| crystal | space group | functional | remark | formation energy [eV/atom] |
|---|---|---|---|---|
| Al6As4PSb | Cm, monoclinic | DFT-LDA | doubtful: it includes the strain energy of another functional's geometry | -0.42 |